DFT results

1. clean RuO<sub>2</sub>(110), ordered monolayer of the sulfonic acid C8H18O3S (R-SO3H → RSO3* + H*, R = octyl, H* on a surface anion): BEEF-vdW on rev-vdW-DF2 geometries (remark: not checked against measurements; r2SCAN+rVV10's magnetism here may be an artefact; a small difference, which magnifies errors; at one density or more, not every molecule is bonded to the surface; at one density or more, protons moved, so the layer isn't quite the equation's product; at one density or more, without spin, though the layer may be magnetic) energy change per molecule added on taking the packing density from 3.40 to 5.10 per nm² (negative if energy is released) -0.9 eV
2. 4H-CSi, Cl interstitial, 4H host, defect charge +1: DFT (r2SCAN) shortest Cl–C interatomic distance 1.67 Å, spring constant for stretching between chlorine and the closest carbon atom 23.7 eV/Å², shortest Cl–Si interatomic distance 2.02 Å, spring constant for stretching between chlorine and the closest silicon atom 16.0 eV/Å², separation of chlorine from its 2nd nearest neighbouring carbon atom 2.24 Å, bond-stretching force constant between chlorine and its 2nd closest carbon atom 7.2 eV/Å²
3. NNb (space group Fm-3m, No. 225), under uniaxial strain perpendicular to (110), in-plane lattice parameters fixed: DFT-PBEsol (remark: in r2SCAN the structure is unstable, or nearly so, even before it's strained) true tensile stress σ at ε = 18% 42.3 GPa, true tensile stress σ at ε = 21% 45.4 GPa, true tensile stress σ at ε = 24% 48.1 GPa, true tensile stress σ at ε = 27% 50.1 GPa, true tensile stress σ at ε = 30% 51.1 GPa, true tensile stress σ at ε = 33% 51.4 GPa
4. uncovered (0001) face of ruthenium, C atom (in C14H18Ru; bonded to H and 2 C, and to Ru of the surface; C-C 1.44 Å, C-surface Ru 2.26 Å; one of 2 alike) of reacted Ru(EtCp)2 (rearranged), coverage 0.99 × 10¹⁴ cm⁻²: r²SCAN ΔSCF on r²SCAN+rVV10 geometries (remark: its lab check passed, but had no case like this; other products may be lower) C 1s core-level binding energy relative to E<sub>F</sub> (calibrated against one experimental peak) 284.14 eV